Calculated properties

Within DFT (r2SCAN), the (001) surface of Ti3O5 (Cmcm) (9.9 Å film) (remark: doubtful: it includes the strain energy of another functional's geometry) is found to have a surface energy of 1.35 J/m².
Within DFT-PBEsol, the (010) surface of Y2Sc3N5 (Immm) (4.7 Å film) is found to have a surface energy of 1.13 J/m².
The (11-20) surface of CoNiCu (P3m1) (3.8 Å film) was studied in EAM (force field), where its surface energy equals 2.04 J/m².
A (100)-oriented surface of BaSrBi (I4/mmm, #139) (5.1 Å film) was studied in DFT-PBEsol, where its surface energy equals 0.35 J/m².
A (101)-oriented surface of CsFe$_2$As$_2$ (I4/mmm, #139) (3.6 Å film) was studied in MACE-MPA-0 (machine-learned potential), where its surface energy equals 0.74 J/m².
When W (bcc, Im-3m) is measured, the mean surface energy is 2.8 J/m². A (110)-oriented surface of bcc wolfram (8.9 Å film) was studied in SCAN (remark: doubtful: it includes the strain energy of another functional's geometry), where its surface energy equals 3.54 J/m².
A (100)-oriented surface of In$_3$Ga$_2$PAs$_4$ (Imm2, #44) (8.4 Å film) was studied in PET-OMAD-S (machine-learned potential), where its surface energy equals 0.56 J/m².
Within DFT-PBEsol, a (11-20)-oriented surface of TiMoN$_2$ (P-6m2, #187) (7.1 Å film) is found to have a surface energy of 2.95 J/m².
Within LAK, a (100)-oriented surface of Ga$_2$AlAs$_3$ (I-4m2, #119) (10.2 Å film) (remark: doubtful: it includes the strain energy of another functional's geometry) is found to have a surface energy of 0.79 J/m².
Within MEAM (force field), a (110)-oriented surface of CoNiAl$_2$ (P4/mmm, #123) (4.0 Å film) is found to have a surface energy of 1.34 J/m².
Within MACE-MPA-0 (machine-learned potential), a (11-20)-oriented surface of Pb$_4$SnSe$_3$Te$_2$ (R3m, #160) (8.9 Å film) is found to have a surface energy of 0.18 J/m².
Within PET-MAD-S 1.6 (machine-learned potential), a (11-20)-oriented surface of InBP$_2$ (P3m1, #156) (3.7 Å film) is found to have a surface energy of 0.20 J/m².